Formula  Symmetry  System  Theory  Result
IrS$_{2}$O$_{8}$  C2/m  F-on-O substitution (site 1 of 3), 1/24 substitution  r2SCAN+D3(BJ)  lattice constant a 9.534 Å; lattice constant b 6.759 Å; lattice constant c 4.585 Å; mean distance from the doped site to its nearest neighbour 1.707 Å; change in volume per atom 1.322 %
In$_{3}$RuBa  R$\bar{3}$m  Pt-on-Ru substitution, 1/7 substitution  GGA-PBEsol  density of states within about 0.4 eV of the Fermi level 0.527 states/eV per atom